DFT results

At the r²SCAN+rVV10 level, the reaction O-H* + O-Zr(NEtMe)3* → (O)2Zr(NEtMe)2* + HNEtMe (later ligand exchange; following O-H* + Zr(NEtMe)4 → O-Zr(NEtMe)3* + HNEtMe; the grafted Zr is bonded to one O and one OH of the surface) on amorphous InGaZnO4 surface bearing 6.9 OH groups per nm² (1.16 nm² surface cell) (remark: not checked against measurements; may be largely strain; one patch of a glass that a learned potential made; other bonds change too) shows a reaction energy including product desorption of -0.05 eV, an energy change of reaction up to the adsorbed products of -1.03 eV and a product desorption energy of 0.98 eV.

At the unimolecular rate theory on ωB97M-V//PBE0-D3(BJ) level, gaseous NCCHO (10 Pa in 100 Pa of N2) (remark: this method missed its lab check on main-group rates; faster routes may be missing) shows a base-10 logarithm of the total one-step unimolecular dissociation rate in s⁻¹ at 100 °C of -24.1, a base-10 logarithm of the total one-step unimolecular dissociation rate in s⁻¹ at 200 °C of -16.4, a base-10 logarithm of the total one-step unimolecular dissociation rate in s⁻¹ at 300 °C of -11.4, a base-10 logarithm of the total one-step unimolecular dissociation rate in s⁻¹ at 400 °C of -7.9 and a T at which k_uni,tot = 0.01 s⁻¹ (one-step decomposition) of 700 °C.

According to r²SCAN+rVV10, the band of the skeletal bend at CH bonded to two C and Hf (mixed with the skeletal bend at Hf bonded to five C, two N and Si; bend of CH bonded to two C and Hf; 2 modes per cell) at the reacting site after the step Si-H* + HfCp(NMe2)3 → Si-Hf(C5H5)(NMe2)2* + HNMe2 on Si(100)-(2×1), with one H on each dimer atom (1.2 nm² cell) (remark: not checked against measurements; this method's intensities are noisy on Si and Ge, and weak ones by twofold or more; the product may have lower forms) has an IIR per cell (E ⊥ surface) of 0.0 km/mol.

According to RPBE, Cu_Mo in molybdenum silicide (Mo3Si) [Pm-3n] (remark: not checked against measurements) has a formation energy relative to the most stable Cu site in the extreme Mo-rich limit, where a native defect has zero formation energy of 2.63 eV, a formation energy relative to the most stable Cu site in the extreme Si-rich limit, where a native defect has zero formation energy of 0.00 eV and an E_f − E_f,min for Cu sites at mid-range chemical potentials of 0.89 eV.